Formula, Symmetry, System, Method, Remark, Result, experiment
YScIn2N4, I-4m2, -, LDA, -, theoretical direct band gap 1.483 eV, -
Fe7Si2O12, C2/c, -, LDA, -, theoretical band gap Eg 0.00 eV, -
Pt2Cu4Al, R3m, -, PBEsol, -, average volume per atom 13.1 Å³/atom, -
TiZn7, Fm-3m, -, r²SCAN, -, average volume per atom 14.7 Å³/atom, -
YGe2TaO8, I-4m2, +4.5% uniaxial strain along [001], PBEsol, -, theoretical band gap Eg 3.09 eV, -
HfTa2CrC4, C2/m, -, r²SCAN, -, heat of formation -0.65 eV atom⁻¹, -
La4SiGeBr4, P2/m, +2.4% shear strain between [100] and [010], HSE06+D3, -, theoretical band gap Eg 0.64 eV, -
ZrTa3Pt2Ge4, Cm, +0.5% uniaxial strain along [001], PBEsol, -, average volume per atom 16.6 Å³/atom, -
Ru3PtNi2, P3m1, -, PBEsol, -, heat of formation 0.06 eV atom⁻¹, -
Pd4AuCuSn4, Pm, -, HSE06, -, average volume per atom 18.9 Å³/atom, -
carbon disulfide, Cmce, -, mBJ, -, electron band mass 2.40 m_e, -
Mg2CuInS4, I-42m, -, MACE-MPA-0 (machine-learned potential), -, heat of formation -0.95 eV atom⁻¹, -
Fe3GeO4, I-42m, at 3 GPa, r²SCAN, not the ground state, volume change -2.044 %, -
LiH3NBr, P21, -, HSE06+D3, -, average volume per atom 13.2 Å³/atom, -
Au2CdSiSe4, Pmn2_1, -, r²SCAN+D4, doubtful: it includes the strain energy of another functional's geometry, heat of formation -0.32 eV atom⁻¹, -
NbSnTeS2Se, Cm, -, r²SCAN+rVV10, -, lattice parameter a 12.64 Å; b-axis length 7.349 Å; unit cell dimension c 9.093 Å; mass per unit volume 5.131 g cm⁻³; average nearest-neighbor distance 2.548 Å; angle between the a and c axes of the conventional cell 132.3 degrees, -
CrRhPd6, P4/mmm, -3% biaxial strain in the (110) plane, r²SCAN, doubtful, average DOS within approximately ±0.4 eV of the Fermi level 1.310 states/eV per atom; maximum local spin moment 3.346 μ_B; strain energy 16.02 meV atom⁻¹; direction-averaged in-plane stress σip (positive for tension) -6.250 GPa, -
stannite-type Cu2HgSnTe4, -, +2.4% uniaxial strain along [001], r²SCAN, -, lattice parameter a 6.203 Å; unit cell dimension c 12.66 Å; mass per unit volume 6.521 g cm⁻³; average nearest-neighbor distance 2.648 Å; min. Sn–1NN distance 2.817 Å; maximum first-shell Sn–neighbour separation r_max 2.817 Å, "unstrained Cu2HgSnTe4 (tetragonal, I-42m): a = 6.194 Å, density = 6.81 g/cm³ (calculated from lattice parameters, X-ray diffraction)"
palladium, Fm-3m, "+1.5% biaxial strain in the (111) plane, other dimensions held", r²SCAN, -, theoretical band gap Eg 0.00 eV, "unstrained Pd (Fm-3m): band gap = 0 eV (a metal, no gap)"
WIr2, C2/m, -, r²SCAN+rVV10, -, heat of formation -0.23 eV atom⁻¹, -
Ti3Au, P4/mmm, -, PET-OMAD-S (machine-learned potential), -, heat of formation -0.24 eV atom⁻¹, -
AlAsS4, I-4, -, HISS+SOC, -, K0 23 GPa, -
Zr4N, Pm-3m, -, PBEsol, -, heat of formation -0.82 eV atom⁻¹, -
GaAl4P4As, I-4, -, r²SCAN, -, K0 88 GPa, -